Computed values

## cubic Mo (Im-3m), (100) cleavage through a layer of interstitial C, 2.52 C per nm² or 1 per 4 primitive cells of the plane, neutral cell, cut between atomic planes 1.58 Å apart
r2SCAN results
remark: r2SCAN probably overstates the clean faces' magnetism
rigid-body separation energy E_sep at a crack opening of 2.2 Å: 5.849 J/m2
energy per unit area to pull the two halves far apart without relaxation: 6.856 J/m2